Simulation summary

## hydroxyl-covered monoclinic ZrO2(-111) with a bridging OH density of 4.5 × 10¹⁴ cm⁻², surface Zr atom (bonded to 6 O, and to F of the adsorbate; 1.6 Å below the adsorbate-free surface's top heavy atom) beside intact adsorbed octafluorocyclobutane, surface coverage 0.75 nm⁻²
r²SCAN ΔSCF on r²SCAN+rVV10 geometries results
remark: its lab check passed, but had no case like this; its calibration, in a metal, may not carry over; less sure for a transition metal in a compound
core-level Zr 3d5/2 binding energy (from the vacuum level of the adsorbate-free surface, calibrated to one measured line): 185.88 eV